When the reaction [C5H13O2Si]* + Ru(tmm)(CO)3 → [C5H13O2Si]Ru(tmm)(CO)2* + CO (Ru(tmm)(CO)3 = tricarbonyl(trimethylenemethane)ruthenium) at a full inhibitor layer of trimethoxy(propyl)silane (bound by Si(nPr)(OMe)3 + H* → SiC5H13O2* + CH4O; 2.8 per nm²) on a-SiO2 with an OH site density of 4.1 sites/nm² (1.45 nm² supercell, gas pressure 10 Pa) is calculated with transition-state theory on HSE06-D3(BJ)//r²SCAN+rVV10 (remark: not checked against measurements; one patch of a glass that a learned potential made; the separated products may be too high; the slab has a lower form; with estimated vibrations), the Arrhenius activation energy of desorption of the gaseous product (250 °C) is 0.18 eV and the log10 of the rate constant of desorption of the gaseous product in s⁻¹ (250 °C) is 11.7.